Computed values

1. chalcopyrite CuInTe₂: GGA-PBE cell parameter a 6.294 Å, lattice parameter c 12.64 Å, density 5.751 g/cc, mean nearest-neighbor separation 2.672 Å, d_min(Te–first shell) 2.608 Å, longest Te–neighbour distance in the first coordination sphere 2.862 Å; vs experiment: a = 6.17 Å (chalcopyrite, 300 K), density 6.1 g/cm³ (chalcopyrite)